Simulation summary

[DFT-PBEsol] Co-Pt compound CoPt2 (I4/mmm), +2% equibiaxial strain in (001), other strain components zero (remark: doubtful): strain energy = 19.80 meV atom⁻¹
[DFT-PBEsol] W4Mo3 (R-3m): electronic DOS in a window of about ±0.2 eV centered on the Fermi energy = 0.512 states/eV per atom, isotropic shear modulus μ (Hill approximation) = 146.3 GPa, aggregate Young's modulus Y (VRH) = 378.6 GPa, second-order elastic constant C11 = 493.7 GPa, second-order elastic constant C12 = 202.7 GPa, second-order elastic constant C13 = 218.0 GPa
[r2SCAN+D3(BJ)] BiAsSe2Te (R-3m), in the unit cell of BiSbSe2Te: calculated minimum vertical band gap = 0.614 eV
[TPSS] L12 PdCu3, uniaxial strain ε = +2% along [001]: electronic DOS in a window of about ±0.2 eV centered on the Fermi energy = 0.379 states/eV per atom, average Fermi velocity = 6.940 10⁵ m/s
[MS-PBEl] Cr-Co compound Cr2Co3 (I4/mmm) (remark: doubtful): net magnetization = 0.5 μB per atom
[optPBE-vdW] Au-Ag-Zn compound Au3Ag2Zn (Cmmm), uniaxial strain ε = -1.5% along [100]: electronic DOS in a window of about ±0.4 eV centered on the Fermi energy = 0.276 states/eV per atom
[DFT-HSE06] LaY3Hf4O14 (lanthanum yttrium hafnium oxide) (R-3m), (0001) in-plane biaxial strain of -1.5%: volume = 13 A^3/atom
[DFT-PBEsol] YAg4Ga (Cmmm): formation enthalpy = -0.2 eV atom⁻¹
[DFT-PBEsol] NaLaCu2I6 (R-3): volume = 37 A^3/atom
[MACE-MPA-0 (machine-learned potential)] Fe-Pd-Ni compound Fe2PdNi5 (Pbam) (remark: without LO-TO splitting): highest phonon wavenumber at q = 0 (without LO–TO splitting) = 260 1/cm
[EAM (force field)] Pt-Co compound PtCo3 (Pm-3m), in the unit cell of PtCu3 (remark: without LO-TO splitting): highest phonon wavenumber at q = 0 (without LO–TO splitting) = 281 1/cm
[SCAN] NiPbH6 (nickel lead hydride) (R-3m): calculated band gap = 2.7 eV
[DFT-PBEsol] Au-Zn-Ga compound AuZn2Ga (P4/mmm): formation enthalpy = -0.1 eV atom⁻¹
[MACE-MPA-0 (machine-learned potential)] HgZn4SeTe4 (Cm) (remark: without LO-TO splitting): highest phonon wavenumber at q = 0 (without LO–TO splitting) = 198 1/cm
[AM05] Hf-Ga-Al compound Hf2GaAl3 (R-3m) (remark: doubtful): electronic DOS in a window of about ±0.2 eV centered on the Fermi energy = 0.321 states/eV per atom
[PET-OMAD-S (machine-learned potential)] HfCuSiAs (P4/nmm): volume = 16 A^3/atom